Computed values

At the r2SCAN+rVV10 level, tris(dimethylamino)silane adsorbed on a full inhibitor layer of (dimethylamino)trimethylsilane (bound by SiMe3(NMe2) → SiC5H14N* + ½ H2; 2.0 per nm²), less one molecule per cell, on bare W(110) (1.48 nm² cell) shows a shortest distance from the molecule's H to the surface's W of 1.93 Å, a height of the precursor's Si above the undisturbed layer's top heavy atom of -1.4 Å and a net Bader charge of the adsorbed molecule of -0.11 e.

At the r2SCAN+rVV10 level, bis(ethylcyclopentadienyl)ruthenium adsorbed on a full inhibitor layer of bis(dimethylamino)dimethylsilane (bound by SiMe2(NMe2)2 + 2 H* → SiC4H13N* + C2H7N; 2.0 per nm²), less one molecule per cell, on amorphous WO$_3$ surface bearing 4.1 OH groups per square nanometer, a model of the native oxide on W metal (1.46 nm² periodic slab model) (remark: one patch of a glass that a learned potential made) shows a shortest distance from the molecule's H to the surface's W of 3.10 Å, a height of the precursor's Ru above the undisturbed layer's top heavy atom of 0.8 Å and a net Bader charge of the adsorbed molecule of 0.01 e.